Computed values

crystal  system  theory  remark  result
bare TiN(100)  reaction [C6H6N]* + RuCpEt(CO)2 → [C6H6N]Ru(C5H5)Et(CO)* + CO (RuCpEt(CO)2 = dicarbonyl(cyclopentadienyl)(ethyl)ruthenium) at a full inhibitor layer of aniline (bound by aniline → C6H6N* + ½ H2; 4.5 per nm²), less one molecule per cell,, 1.78 nm² cell  optB88-vdW//r²SCAN+rVV10  not checked against measurements; from a constrained structure, not a true saddle  transition-state energy relative to the separated reactants 2.36 eV; transition-state energy relative to the adsorbed state 3.36 eV
amorphous HfO2 with 6.7×10¹⁴ OH/cm²  reaction Hf(NMe2)4 → HfC8H24N4(H)* (in which the surface's O-H bond parts, with what it took from the surface in brackets; Hf(NMe2)4 = tetrakis(dimethylamido)hafnium) at a full inhibitor layer of 1-hexyne (bound by BuCCH + OH* → C6H9* + H2O; 5.0 per nm²), less one molecule per cell,, 1.19 nm² cell  r²SCAN+rVV10  not checked against measurements; from a constrained structure, not a true saddle; one patch of a glass that a learned potential made; the top may be a constrained point on the way into the layer  transition-state energy relative to the separated reactants -0.66 eV
clean Cu(111)  reaction [C2H3O2]* + Ru(EtCp)(dmpd) → dmpd* + [C2H3O2]Ru(EtCp)* (Ru(EtCp)(dmpd) = (2,4-dimethylpentadienyl)(ethylcyclopentadienyl)ruthenium) at a full inhibitor layer of acetic acid (bound by AcOH → C2H3O2* + ½ H2; 6.7 per nm²), 1.48 nm² cell  optB88-vdW//r²SCAN+rVV10  not checked against measurements; a surface atom is drawn up, over an unknown barrier; from a constrained structure, not a true saddle  transition-state energy relative to the separated reactants 3.50 eV; transition-state energy relative to the adsorbed state 4.08 eV
bare W(110)  reaction TaCl5 → TaCl4* + Cl* at a full inhibitor layer of butanethiol (bound by BuSH → C4H9S* + ½ H2; 6.1 per nm²), 1.48 nm² cell  optB88-vdW//r²SCAN+rVV10  not checked against measurements; a higher saddle may lie on the way; an unconfirmed saddle; the inhibitors move aside, over an unknown barrier  transition-state energy relative to the separated reactants 2.52 eV; transition-state energy relative to the adsorbed state 3.31 eV
amorphous SiO2 with 4.1 OH per nm²  reaction O-[C3H9Si]* + Ni(dmap)2 → O-Ni(dmap)* + [C3H9Si]dmap (Ni(dmap)2 = bis(1-dimethylamino-2-propoxo)nickel) at a full inhibitor layer of (dimethylamino)trimethylsilane (bound by SiMe3(NMe2) + H* → SiC3H9* + C2H7N; 2.8 per nm²), 1.45 nm² cell  r²SCAN+rVV10  not checked against measurements; a higher saddle may lie on the way; one patch of a glass that a learned potential made; the slab has a lower form  transition-state energy relative to the separated reactants 2.03 eV
hexagonal La2O3(0001) surface with a hydroxyl density of 10.0 OH/nm²  reaction Ru(tmm)(CO)3 → Ru(tmm)(CO)2* + CO (Ru(tmm)(CO)3 = tricarbonyl(trimethylenemethane)ruthenium) at a full inhibitor layer of aniline (bound by aniline + OH* → C6H6N* + H2O; 3.3 per nm²), less one molecule per cell,, 1.20 nm² cell  rev-vdW-DF2//r²SCAN+rVV10  not checked against measurements; the slab has a lower form; the surface has many forms, and lower ones may exist  transition-state energy relative to the separated reactants 1.34 eV; transition-state energy relative to the adsorbed state 1.97 eV; shift of the transition-state energy by the inhibitor, inhibited less uninhibited surface, each at its best site 0.33 eV; reaction energy from the separated reactants to the adsorbed products 1.22 eV; ΔE, separated reactants → separated products 1.25 eV
amorphous Al2O3 with 7.2×10¹⁴ OH/cm²  reaction O-[C6H12BO2]* + MoO2Cl2 → O-MoOCl2(O[C6H12BO2])* at a full inhibitor layer of pinacolborane (bound by HBpin + H* → BC6H12O2* + H2; 2.7 per nm²), less one molecule per cell,, 1.11 nm² cell  r²SCAN+rVV10  not checked against measurements; one patch of a glass that a learned potential made; the slab has a lower form  transition-state energy relative to the separated reactants 0.54 eV; transition-state energy relative to the adsorbed state 2.02 eV; reaction energy from the separated reactants to the adsorbed products -0.43 eV
clean Mo(110)  reaction C11H19O2* + H2 → Hthd + H* at a full inhibitor layer of 2,2,6,6-tetramethyl-3,5-heptanedione (enol) (bound by Hthd → C11H19O2* + ½ H2; 1.3 per nm²), 1.54 nm² cell  rev-vdW-DF2//r²SCAN+rVV10  r2SCAN+rVV10 missed its lab check on layers' densities and losses; a higher saddle may lie on the way  transition-state energy relative to the separated reactants 0.71 eV; highest barrier measured from an on-path minimum 1.39 eV
native oxide of Co metal (wurtzite CoO(0001) model, 5.7 bridging OH groups per nm²)  reaction C3H9OSi* + H2O → C3H10OSi + OH* at a full inhibitor layer of (dimethylamino)trimethylsilane (bound by SiMe3(NMe2) + H* → SiC3H9* + C2H7N; 2.8 per nm²), 1.40 nm² cell  r²SCAN+rVV10  this method missed its lab check on layers' densities and losses; a higher saddle may lie on the way; the saddle may be that of another motion; the top comes before the co-reactant splits  transition-state energy relative to the separated reactants 0.16 eV
disordered RuO2 layer on Ru(0001), with 3.8 OH per nm² (a model of ruthenium's native oxide)  reaction [C4H12NSi]* + Ru(EtCp)2 → EtCp* + [C4H12NSi]Ru(EtCp)* (Ru(EtCp)2 = bis(ethylcyclopentadienyl)ruthenium) at a full inhibitor layer of bis(dimethylamino)dimethylsilane (bound by SiMe2(NMe2)2 + H* → SiC4H12N* + C2H7N; 1.9 per nm²), less one molecule per cell,, 1.57 nm² cell  rev-vdW-DF2//r²SCAN+rVV10  not checked against measurements; a structure isn't fully relaxed; from a constrained structure, not a true saddle; its electronic state is in doubt; one patch of a glass that a learned potential made  transition-state energy relative to the separated reactants 4.22 eV; transition-state energy relative to the adsorbed state 5.05 eV
Si(110), with one H on each top Si atom  reaction Si-H* + Hf(NEtMe)4 → Si-Hf(NEtMe)3* + HNEtMe (Hf(NEtMe)4 = tetrakis(ethylmethylamido)hafnium), 1.25 nm² cell  ωB97M-V//r²SCAN+rVV10  r2SCAN+rVV10 missed its lab check on barriers; a higher saddle may lie on the way  transition-state energy relative to the separated reactants 0.09 eV
clean Ru(0001)  reaction [C8H20NSi]* + HfCp(NMe2)3 → NMe2* + [C8H20NSi]Hf(C5H5)(NMe2)2* (HfCp(NMe2)3 = (cyclopentadienyl)tris(dimethylamido)hafnium) at a full inhibitor layer of butyl(dimethylamino)dimethylsilane (bound by SiMe2(nBu)(NMe2) → SiC8H20N* + ½ H2; 1.9 per nm²), 1.57 nm² cell  optB88-vdW//r²SCAN+rVV10  not checked against measurements; from a constrained structure, not a true saddle  transition-state energy relative to the separated reactants 1.86 eV; transition-state energy relative to the adsorbed state 2.89 eV